WC predicts that Y2PdAuAl4 in Amm2 (remark: doubtful: it includes the strain energy of another functional's geometry) has a ΔHf of -0.78 eV atom⁻¹. DFT (r2SCAN) predicts that Zr4Co3NiSi4 in Pm has a ΔHf of -0.85 eV atom⁻¹. DFT-PBEsol predicts that Hg4ZnCd5S6Te4 in Cm has a ΔHf of -0.37 eV atom⁻¹. HSE06+D3(BJ) gives an ultrathin sheet of TaNi2Te2 in Pnma (1L) (remark: doubtful: it includes the strain energy of another functional's geometry) a ΔHf of -0.29 eV atom⁻¹. r2SCAN+D3(BJ) gives an ultrathin sheet of Zr3S2Se3Te in Cm (1L) a ΔHf of -1.50 eV atom⁻¹. hybrid DFT (HSE06) gives CsSrBi in P4/nmm a ΔHf of -0.83 eV atom⁻¹. PET-MAD-S 1.6 (machine-learned potential) gives Cs2Rb2AgAu3S2Se2 in P1 a ΔHf of -0.85 eV atom⁻¹. DFT (LDA) predicts that Ta4Pt4AlIn3 in P-43m (remark: doubtful: it includes the strain energy of another functional's geometry) has a ΔHf of -0.47 eV atom⁻¹.